Task: estimate the r2SCAN+rVV10 result for wurtzite AlN with Zn on 16.7% of the cation sites and Ti on 16.7% of the cation sites (stress-free, one quasi-random Al32Zn8Ti8N48 cell).
Answer: effective CN of N 3.9 and mean bond length around N 1.911 Å

Q: What does r2SCAN+rVV10 give for wz-Al<sub>0.83</sub>Sc<sub>0.17</sub>N with a cation-site Lu concentration of 4.17% (cell and ions relaxed to zero stress, single Al<sub>38</sub>Sc<sub>8</sub>Lu<sub>2</sub>N<sub>48</sub> SQS cell)?
A: The effective CN of N is 3.8 and the mean bond length around N is 1.924 Å.

Task: estimate the r2SCAN+rVV10 result for wurtzite-type AlN with zinc substituted on 16.7% and zirconium on 16.7% of the cation sites ((0001) epitaxial film, -1% biaxial strain, alloy modeled by one Al<sub>32</sub>Zn<sub>8</sub>Zr<sub>8</sub>N<sub>48</sub> SQS).
Answer: effective CN of N 3.8 and mean bond length around N 1.930 Å

Q: What does r2SCAN+rVV10 give for Mg/Sn co-substituted AlN in the layered hexagonal phase, kept flat, with cation-site fractions of 12.5% and 12.5%, respectively (cell and ions relaxed to zero stress, single Al<sub>36</sub>Mg<sub>6</sub>Sn<sub>6</sub>N<sub>48</sub> SQS cell)?
A: The effective CN of N is 4.4 and the mean bond length around N is 1.980 Å.